Simulation summary

| compound | case | functional | remark | result |
|---|---|---|---|---|
| In-Ga-Zn oxide (amorphous, 5:1:6 metal atomic ratio) | Zn atom (bonded to 4 O at 1.95 to 1.99 Å), sample 4, generated by quenching, no defect introduced | r²SCAN | such values missed their lab check; a learned potential made the glass; the sign means little, as η is near 1 | quadrupole coupling C_Q of ⁶⁷Zn 13.2 MHz; field-gradient asymmetry η 0.93 |
| electron-attachment-induced cleavage of vapor-phase SiFCl2Br into neutral SiCl2Br and the atomic fluorine anion | - | ωB97M-V//ωB97X-D3(BJ) | not checked against measurements | thermochemical threshold energy at 0 K 3.23 eV |
| 4H-SiC | zinc on the silicon site (ZnSi), lattice site of multiplicity 2 and Wyckoff letter b, bonded to 4 C, bond lengths averaging 1.89 Å | HSE | - | distance from the Zn atom to its nearest neighbour, C (charge -2) 2.04 Å; displacement of the Zn atom from the lattice site (charge -2) 0.01 Å |
| Si(001)-2×1:H (otherwise fully H-covered) at +3.0% in-plane strain | reaction Cl* + H* → HCl(g) (recombinative desorption) with one atom from each of two neighbouring top atoms that aren't dimerised (SiH-Cl and SiH-H), periodic surface cell, 2.51 nm² | r²SCAN+rVV10 | not checked against measurements | reaction energy (to the separated products) 1.01 eV; reaction energy (to the adsorbed products, before desorption) 0.88 eV; desorption energy of the gaseous product 0.13 eV |
| reaction GeF2(OH)2(g) + e⁻ → GeF(OH)2⁺(g) + F(g) + 2e⁻ | - | ωB97M-V//ωB97X-D3(BJ) | not checked against measurements | thermochemical threshold energy at 0 K 13.78 eV |
| amorphous In-Zn oxide (In:Zn = 1:1) | O atom (neighbours Zn at 1.93 Å (which has 4 O), Zn at 1.96 Å (4 O), In at 2.06 Å (5 O), Zn at 2.23 Å (4 O); 2.31 Å from the defect) at interstitial H (charge 0; as H on metal; nearest metals Zn at 1.7 Å, Zn at 1.9 Å, Zn at 2.5 Å, Zn at 3.1 Å and Zn at 3.1 Å) | HSE06 on r²SCAN geometries | a learned potential made the glass; the structure isn't a minimum in HSE06; this form is never the stable one in HSE06 | net s spin on the atom (in its PAW sphere) 0.006 electrons; net p spin on the atom (in its PAW sphere) 0.077 electrons |
| adsorbed SiH2Cl2 on W(110) | - | detailed balance with unit sticking on RPBE//rev-vdW-DF2 | the same calculation in rev-vdW-DF2 missed its lab check on binding energies; some starts fell apart, so it may be short-lived | log10 of the desorption rate constant in s⁻¹ (200 °C) -2.2; log10 of the desorption rate constant in s⁻¹ (300 °C) 1.1; log10 of the desorption rate constant in s⁻¹ (400 °C) 3.4 |
| H2O adsorbate on ruthenium (0001) with ethylbenzene preadsorbed at an areal density of 1.3 nm⁻² | 1.59 nm² cell, PhEt: ethylbenzene | rev-vdW-DF2 | this method missed its lab check on clean surfaces | adsorption energy (negative if bound) -0.54 eV |
| gaseous ZrCl4(py)⁺ | doublet, cation of: tetrachloro(pyridine)zirconium | ωB97X-D3(BJ) | - | Hirshfeld charge on the Zr atom 0.65 e; least positive Hirshfeld charge on one Cl atom -0.09 e; most positive Hirshfeld charge on one Cl atom 0.06 e; Hirshfeld charge on the pyridine ligand 0.46 e; Hirshfeld spin population on the Zr atom 0.01; lowest Hirshfeld spin population on one Cl atom 0.00 |
| model 2 of an amorphous HfO2 film on amorphous SiO2 | O atom (bonded to 3 Hf at 1.99 to 2.12 Å; 1.2 Å into the amorphous HfO2 from the interface) in a stack | r²SCAN ΔSCF on HSE06 geometries | atoms' shifts narrowly missed their lab check; one small model of the interface | core-level O 1s binding-energy shift (relative to the mean line inside the amorphous HfO2) 0.08 eV |
| reaction 31 NiCp2(g) + 12 SiHCl3(g) + 167 H2(g) → Ni31Si12(s) + 155 C2H4(g) + 36 HCl(g) | - | ωB97M-V with measured sublimation enthalpies and rev-vdW-DF2's formation energy of the solid | this method missed its lab check | reaction enthalpy at 298 K -21.42 eV |
| dangling bond on an N atom bonded to three Ga, near the SiO2–GaN(1-100) interface | 0.8 Å into the GaN from interface 1, total charge 0, reaction: N• + H2 → N-H + H | r²SCAN+rVV10 | one path at one site in one model; the products have a lower arrangement; not checked against measurements | energy of the final state relative to the neutral dangling bond alone and H2 in the gas -0.32 eV |
| isolated neutral Mg–Zr atom pair | lowest-lying state found, classical elastic scattering, repulsive part of the interaction, vs. relative kinetic energy | scalar-relativistic Hartree-Fock | not checked against measurements | momentum-transfer cross section (at 100 eV) 3.79 Å²; momentum-transfer cross section (at 300 eV) 2.06 Å²; momentum-transfer cross section (at 1000 eV) 0.996 Å²; momentum-transfer cross section (at 3000 eV) 0.463 Å² |
| amorphous In-Ga oxide (In:Ga = 3:1) | O atom (bonded to 3 In at 2.03 to 2.10 Å), defect-free, quenched sample 4 | r²SCAN with semicore states | such values missed their lab check; a learned potential made the glass | quadrupole coupling C_Q of ¹⁷O 5.31 MHz |
| F_O defect in a-In-Ga-Zn-O with a cation ratio of In:Ga:Zn = 2:1:2 | avg. over sites | DD-PBE0 | a learned potential made the glass; not checked against measurements | reaction energy of filling the O vacancy (negative if favourable) (from ½F2, charge +2 when empty and +1 when filled, Fermi level at the conduction band minimum) -4.78 eV |
| chlorine abstraction from CpTiCl3* by AlCl2* yielding CpTiCl2* and AlCl3* on the Al-terminated (110) surface of Al3Ti | - | RPBE//rev-vdW-DF2 | this method puts whole depositions too far uphill | reaction energy (each species adsorbed separately) -0.57 eV |